Computed values

wurtzstannite HgCu2GeS4 (110), outermost layer HgS, subsurface CuS / r²SCAN / surface energy per unit area: 0.3 J/m²